amorphous HfO2 with 6.7 OH/nm², (cyclopentadienyl)tris(dimethylamido)hafnium adsorbed on a full inhibitor layer of CF3COOH (bound by CF3COOH + OH* → C2O2F3* + H2O; 4.2 per nm²), less one molecule per cell,, surface cell area 1.19 nm² by ωB97M-V//r2SCAN+rVV10 (remark: not checked against measurements; one patch of a glass that a learned potential made) -> molecular adsorption energy (negative if bound) -1.02 eV
bare TiN(100), Mo(CO)6 adsorbed on a full inhibitor layer of butanal (bound by butanal → C4H7O* + ½ H2; 5.6 per nm²), less one molecule per cell,, 1.78 nm² cell by optB88-vdW//r2SCAN+rVV10 (remark: not checked against measurements) -> molecular adsorption energy (negative if bound) -0.66 eV
(110) face of tungsten with a half monolayer of atomic oxygen adsorbed in threefold hollow positions (2×1 periodicity), HfCl4 adsorbed on a full inhibitor layer of aniline (bound by aniline → C6H6N* + ½ H2; 3.5 per nm²), less one molecule per cell,, surface cell area 1.70 nm² by r2SCAN+rVV10 (remark: not checked against measurements; the inhibitors move aside, over an unknown barrier) -> molecular adsorption energy (negative if bound) -0.90 eV